Calculated properties

[PBEsol ΔSCF on r2SCAN+rVV10 geometries] surface-hydroxylated bixbyite-structured Y2O3(111) bearing 3.1 bridge-bonded OH per nm², surface Y atom (bonded to 5 O, and to Cl of the adsorbate; 1.5 Å below the adsorbate-free surface's top heavy atom) beside reacted MoO2Cl2 (split into ClMoO2 (on O and Y) and Cl (on Y)), surface coverage 0.52 nm⁻² (remark: its lab check passed, but had no case like this; other products may be lower; less sure for a transition metal in a compound): EB(Y 3d5/2) − EB(substrate Y 3d5/2) = 0.43 eV